First-principles data

ordered Sc$_{0.125}$Al$_{0.875}$N (Cm, monoclinic), Ir on the Sc site, alloy with an ordered atomic arrangement by r²SCAN → minimum Ir–N interatomic distance in charge state +3 1.88 Å, iridium displacement from the lattice site in the +3 charge state 0.08 Å, minimum Ir–N interatomic distance in charge state +2 1.92 Å, iridium displacement from the lattice site in the +2 charge state 0.12 Å, minimum Ir–N interatomic distance in charge state -1 2.08 Å, iridium displacement from the lattice site in the -1 charge state 0.27 Å